Computed values

According to DFT-PBEsol, the (112̄0) surface plane of Ge₃SSeTe (P3m1, #156) (thickness t = 4.0 Å) has an ionization potential (IP) of 4.8 eV. According to DFT-PBEsol, a (100) slab of HfO₂ (thickness of about 9 Å, with substitution of the outermost Hf by Zr) has an ionization potential (IP) of 5.0 eV. At the optB88-vdW level, the (112̄0) surface plane of ordered Cd₀.₅Hg₀.₅Te (P3m1, #156) (thickness t = 4.5 Å) shows an ionization potential (IP) of 5.4 eV. According to PBE0@PBE, an atomically thin sheet of BN (P6̄m2, #187) (3L) has an ionization potential (IP) of 7.0 eV. According to hybrid DFT (HSE06), an atomically thin sheet of AsP has an ionization potential (IP) of 4.9 eV. At the DFT (LDA) level, an atomically thin sheet of ordered Hf₀.₅Zr₀.₅Se₂ (P2₁/m, #11) (1 monolayer) shows an ionization potential (IP) of 5.7 eV. At the rev-vdW-DF2 level, an atomically thin sheet of ordered Sn₀.₇₅Ge₀.₂₅Se (Cm, #8) (1 monolayer) (remark: doubtful) shows an ionization potential (IP) of 4.2 eV. At the DFT (LDA) level, the (110) surface plane of cubic InN (thickness t = 5.3 Å) shows an ionization potential (IP) of 5.4 eV.